First-principles data

## tetragonal Cs4Co3O8 (P-4)
r²SCAN+U results
remark: the magnetic order is undecided
magnetic moment per atom: 0.00 μB/atom

## alpha-AuSe
r²SCAN+rVV10 results
−ΔE_rxn for O2 uptake: 2.09 eV per molecule
relative mass taken up as O2 in the first step: 11.6 %

## tetragonal Rb4Sn9 (I4mm)
HSE results
calculated Eg^dir: 1.85 eV

## cubic CrIr3 (Pm-3m), no spin
GGA-PBE results
shear modulus μ: 226 GPa
Young's modulus E: 552 GPa

## orthorhombic Na2CaO2 (Pnma)
r²SCAN results
average volume per atom: 15.2 A^3/atom

## tetragonal TaNbBi2 (P4mm)
GGA-PBE results
theoretical density: 11.23 g/cm³
energy relative to the most stable decomposition products: 59 meV/atom
cohesive energy: 4.99 eV atom⁻¹
DOS(EF): 0.90 per eV per atom

## cubic Ba2BiScO6 (Fm-3m)
r²SCAN results
ΔE for O2 release: 3.73 eV per molecule
first-step weight loss due to O2 release: 2.6 %

## orthorhombic Na2CuF4 (Cmce)
a learned potential, which relaxed it where DFT didn't results
average atomic volume at the MLIP-relaxed geometry: 12.30 A^3/atom
MLIP formation energy of the MLIP-relaxed structure: -2.255 eV atom⁻¹
energy above hull after MLIP-only relaxation: 271 meV/atom

## rhombohedral V2O5 (R-3m)
r²SCAN results
magnetic moment per atom: 0.00 μB/atom

## monoclinic C2N2SBr2 (P21/m)
r²SCAN results
theoretical density: 2.48 g/cm³
energy relative to the most stable decomposition products: 288 meV/atom
cohesive energy: 4.09 eV atom⁻¹

## monoclinic NaPd2O4 (Pm)
r²SCAN results
magnetic moment per atom: 0.00 μB/atom

## trigonal Ni11Fe4S16 (P-3m1), transition: Curie
r²SCAN linear response results
TC^MFA (linear response): 863 K